At the HSE06 level, ordered Mg0.25Zn0.75S (space group I-42m, no. 121) shows a volume of 20.6 Å³ per atom.